Simulation summary

With G₀W₀@r²SCAN, we obtain for the strontium aluminum oxide Sr4Al6O13 (#217) (start: r²SCAN, carriers: electrons) a smallest principal electron effective mass (G₀W₀) of 0.41 m_0, a largest principal electron effective mass (G₀W₀) of 0.41 m_0, an assured m*_DOS,e (G₀W₀) of 0.40 m_0, a G₀W₀ conduction-band complexity factor of 1 and an assured electron complexity factor (G0W0) of 1.